Simulation summary

Q: What does r²SCAN on r²SCAN+rVV10 geometries give for a surface W atom (bonded to 10 W, and to O of the adsorbate; 0.1 Å above the adsorbate-free surface's top heavy atom; one of 2 alike) beside the adsorbed product of the step MoO2Cl* → MoO2* + Cl* (earlier: MoO2Cl2 dissociates at its bond to Cl) on W(110) (clean surface) (coverage 0.88 × 10¹⁴ cm⁻²) (remark: the product may have lower forms)?
A: The Bader charge of W (ground state) is 0.29 e, the Bader charge of W (with the core hole, counting its charge) is -0.28 e and the range of the initial-state W 4f7/2 shifts over the like atoms (highest less lowest) is 0.23 eV.